rev-vdW-DF2 gives W(CH₃)₄ adsorbed on the W(110) surface (remark: this method missed its lab check) a formation energy (reference species: W(s), CH₄(g), H₂(g)) of 1.95 eV. harmonic transition-state theory on optB88-vdW//rev-vdW-DF2 predicts that SiCl₂N(C(CH₃)(NCH(CH₃)₂))(CH(CH₃)₂)* → SiClN(C(CH₃)(NCH(CH₃)₂))(CH(CH₃)₂)* + Cl* on the Co/Si-terminated CoSi(100) surface (remark: the same calculation in rev-vdW-DF2 missed its lab check on barriers) has a 200 °C forward rate constant, log10(k/s⁻¹) of 7.7, a 300 °C forward rate constant, log10(k/s⁻¹) of 8.6, a 400 °C forward rate constant, log10(k/s⁻¹) of 9.2 and a lg(k_rev/s⁻¹) at 300 °C, site-normalised, unit coverages of 9.9. ωB97X-D3(BJ) predicts that the product complex of the gas-phase ligand exchange WOCl4 + Al(N(CH3)2)3 → WO(N(CH3)2)Cl3 + Al(N(CH3)2)2Cl (singlet state) has an entropy change from the isolated reactants at 298 K and 1 bar of -174.5 J/(mol K), an additional inter-reactant Cl–Al bond distance of 2.28 Å, a Mayer bond order of the additional Cl–Al bond between the two reactants of 0.63 and a q_Hirshfeld (first reactant fragment) of -0.11 e. LAK on r2SCAN geometries gives an O atom (bonded to 2 In and 2 Zn; 3.67 Å from the defect) at an O vacancy (charge 0; the missing O was bonded to 3 In and 1 Zn; nearest metals In at 1.8 Å, Zn at 1.8 Å, In at 2.5 Å, In at 3.1 Å and Zn at 3.6 Å) in amorphous oxide with a metal composition of In:Ga:Zn = 4:2:3 (remark: such values missed their lab check; a learned potential made the glass) a ¹⁷O quadrupolar coupling constant C_Q of 2.52 MHz.